Calculated properties

MgO(111) bearing 13.1 bridging OH per nm², band of the O-H stretch of hydrogen-bonded OH bonded to three Mg (the lower in wavenumber of 2 such; one mode per cell) at the reacting site after the step O-H* + Hf(NMe2)4 → O-Hf(NMe2)3* + HNMe2, 0.9 nm² cell
functional: r2SCAN+rVV10
remark: not checked against measurements; the product may have lower forms
infrared intensity (per cell, field normal to the surface): 160 km/mol

In0.5Ga0.5As (110) surface, bare before adsorption, with 4.1 × 10¹⁴ Cl atoms/cm² adsorbed, 1.46 nm² cell
functional: r2SCAN+rVV10
remark: a rebuilt layer, which a real surface needn't reach; the alloy is an ordered stand-in
mean Bader charge before the modification (surface In bonded to 1 Cl of the added atoms): 0.77 e
mean Bader charge after the modification (surface In bonded to 1 Cl of the added atoms): 0.99 e
mean length of the intact back bonds to As before the modification (surface In bonded to 1 Cl of the added atoms): 2.618 Å
mean length of the intact back bonds to As after the modification (surface In bonded to 1 Cl of the added atoms): 2.608 Å